Simulation summary

Crystal & Case & Method & Elevation gain of the departing fragment at 109.37 fs [Å] & Elevation gain of the departing fragment at 133.37 fs [Å] & Elevation gain of the departing fragment at 232.68 fs [Å] \\
\hline
initially bare monoclinic HfO2(-111), then modified (O replaced by S: 6.9 per nm²) & recoil ejection of Hf from the surface, kick along the outward normal to the Hf atom, which has 5 Hf-S bonds to the surface and lies 1.21 Å below the highest atom, 1.31 nm² cell at 0 K, one trajectory after a recoil of 16.09 eV, the departing fragment being the kicked atoms with any ligands that hung on them, less any that have broken away & r²SCAN molecular dynamics & 3.54 & 4.00 & 4.51 \\